First-principles data

formula; case; functional; remark; Arrhenius desorption activation energy of the intact molecule at 250 °C [eV]; lg(A/s⁻¹) for desorption of the undissociated molecule, T = 250 °C; decadic logarithm of the molecular desorption rate constant in s⁻¹ at 150 °C; decadic logarithm of the molecular desorption rate constant in s⁻¹ at 250 °C; decadic logarithm of the molecular desorption rate constant in s⁻¹ at 350 °C; decadic logarithm of the molecular desorption rate constant in s⁻¹ at 450 °C
bare Pt(111) slab; "H2O adsorbed on a full inhibitor layer of pyridine (bound by pyridine → C5H4N* + ½ H2; 4.2 per nm²), surface cell area 1.67 nm²"; transition-state theory on r2SCAN+rVV10; this method missed its lab check on layers' densities and losses; 0.21; 14.5; 12.0; 12.5; 12.8; 13.0